First-principles data

We ran HSE06 on r2SCAN geometries on an In atom (bonded to 6 O at 2.13 to 2.46 Å) in InGaZnO4 (amorphous, low density, 5.53 g/cm³) (pristine, quenched model 1) (remark: such values missed their lab check, which had only other elements; a learned potential made the glass) and found that its C_Q(¹¹⁵In) is -179 MHz.